DFT results

Formula, Space group, System, Functional, Volume [Å3/atom]
NbRuSi, P-6m2, +3% biaxial strain in the (10-10) plane, PET-OMat-S (machine-learned potential), 15.5